Simulation summary

missing O atom near the interface of amorphous ZrO2 with amorphous Al2O3, layer: amorphous ZrO2, distance from interface 1: 5.7 Å, bonded atoms: 3 Zr; TASK (remark: one site in one model; a lower structure may be missing; the same calculation in HSE06 missed its lab check); effective Hubbard correlation energy U of the defect at charge +1: 0.11 eV
the transition state for diffusion of C into the Si-terminated NbSi2(10-12) surface, 1.0 C atoms/nm², between its most stable site on the surface and that up to 2.15 Å deep; rev-vdW-DF2; maximum host-atom displacement: 1.02 Å; elastic strain energy stored in the host lattice: 1.31 eV
WO2(H3SiO4)(OH)(H2O)2(aq) = WO3(H3SiO4)⁻ + 2 H2O + H⁺, ligand, in any protonation state: silicate; ωB97M-V/SMD//B3LYP-D4 with no outer waters and a literature proton hydration energy (remark: this method missed its lab check; the method's mean absolute error on like measurements is 4.1 log units); acid ionization constant (pK_a) at 25 °C: 0.3; standard free energy of reaction (ΔG°_r, 25 °C): 2.0 kJ/mol
the reaction Mo((CH3)3CN)2(N(CH3)2)2(g) + 2 SiHCl3(g) + 3 H2(g) → MoSi2(s) + 2 CH3C(CH2)CH3(g) + 2 CH3NCH2(g) + 6 HCl(g) + 2 NH3(g); optB88-vdW//rev-vdW-DF2 (remark: this method missed its lab check, putting depositions too far uphill); electronic energy of reaction: 6.13 eV; reaction free energy at 200 °C with each gas at 1 bar: 1.55 eV; reaction free energy at 300 °C with each gas at 1 bar: 0.63 eV; reaction free energy at 400 °C with each gas at 1 bar: -0.28 eV
gas-phase reaction SeH(nPr) → SeH + nPr; a collision-limit estimate on ωB97M-V//PBE0-D3(BJ) (remark: not checked against measurements); log10(k∞,max/s⁻¹) at 200 °C: -10.4; log10(k∞,max/s⁻¹) at 300 °C: -5.5; log10(k∞,max/s⁻¹) at 400 °C: -2.0
amorphous SiO2 on an amorphous InGaZnO4 substrate (structural model 2), O atom (bonded to 1 H at 0.97 Å, 2 Ga at 1.87 to 2.27 Å and 1 Zn at 2.17 Å; bonded to the added H; 5.0 Å into the amorphous InGaZnO4 from the interface) at interstitial H (charge +1; 5.0 Å into the amorphous InGaZnO4 from the interface) in a stack; HSE06 (remark: one small model of the interface; includes a wider rearrangement of the stack); ground-state IAO charge of O: -0.79 e
the CsCl-type RuAl(110) / 3.2 Cl atoms per nm² / CsCl-type RuAl(110) junction, listed from the bottom up, close-packed rows parallel; r2SCAN (remark: this method missed its lab check; an idealized interface; it has moments that may be an artifact); W_sep (weakest cleavage plane): 2.86 J/m2
reaction Ir(MeCp)(chd)* → Ir(chd)* + (MeCp)* on Ir(111) precovered with 3.7 NH per nm², 1.61 nm² cell, chd: 1,3-cyclohexadiene; RPBE//rev-vdW-DF2 (remark: the search may have missed a lower arrangement of the layer; any barrier to entering the layer is left out; DFT didn't follow the whole path); TS energy vs. gas-phase reactant: 2.09 eV